Simulation summary

[DFT-PBE] WHfLi2O6 (R3, rhombohedral), Li-site Ni (Ni_Li) (3-fold site), 1 in 8: total spin magnetic moment of the cell = 1.006 μ_B, maximum local spin moment = 1.332 μ_B
[PBEsol+D3(BJ)] ordered KPbP0.5Sb0.5 (P3m1, trigonal), P-site Ge (Ge_P), 1 in 4 (remark: doubtful): total spin magnetic moment of the cell = 0.111 μ_B, maximum local spin moment = 0.066 μ_B
[DFT-PBEsol] Ni4MnCu3 (I4/mmm), Pd substituting for Cu (next to 4 Cu and 8 Ni), 8.33% Pd: total spin magnetic moment of the cell = 19.91 μ_B, maximum local spin moment = 3.319 μ_B
[DFT-PBE] CdZnSSe (P3m1), In substituting for Zn (next to 4 S), 12.5% In (remark: doubtful: the moment doesn't fit the electron count, so bands are partly filled on this k-mesh): total spin magnetic moment of the cell = 0.667 μ_B, maximum local spin moment = 0.158 μ_B
[r2SCAN+D3(BJ)] MgSiAs2O8 (Amm2, orthorhombic), neutral As vacancy (V_As) (site 1 of 2), 24-atom cell: total spin magnetic moment of the cell = 3 μ_B, maximum local spin moment = 0.805 μ_B
[r2SCAN+D4] Si2CO6 (C2, monoclinic), C-site N (N_C), 1 in 6: total spin magnetic moment of the cell = 1 μ_B, maximum local spin moment = 0.257 μ_B
[RPBE] ordered Rb0.75Cs0.25Cl0.75I0.25 (Pm-3m, cubic), I-site Te (Te_I), 1 in 4: total spin magnetic moment of the cell = 1 μ_B, maximum local spin moment = 0.802 μ_B
[DFT-PBE] BaSrSbVO6 (F-43m, cubic), Sr-site Rb (Rb_Sr), 1 in 4: total spin magnetic moment of the cell = 7.003 μ_B, maximum local spin moment = 1.582 μ_B
[DFT (r2SCAN)] delafossite LaCuO2 (R-3m), P substituting for O, 1 in 16: total spin magnetic moment of the cell = 1 μ_B, maximum local spin moment = 0.211 μ_B
[PBEsol+D3(BJ)] In2GaP3 (P3m1), neutral P vacancy (next to 1 Ga and 3 In), 24-atom cell (remark: doubtful): total spin magnetic moment of the cell = 0.444 μ_B, maximum local spin moment = 0.030 μ_B
[revPBE] SnHfSSe3 (P3m1, trigonal), S-site As (As_S), 1 in 4 (remark: doubtful: the moment doesn't fit the electron count, so bands are partly filled on this k-mesh): total spin magnetic moment of the cell = 0.886 μ_B, maximum local spin moment = 0.114 μ_B
[DFT-PBEsol] rhombohedral FeBiO3, Bi-site Sn (Sn_Bi), 1 in 6 (remark: doubtful): total spin magnetic moment of the cell = 0.007 μ_B, maximum local spin moment = 3.634 μ_B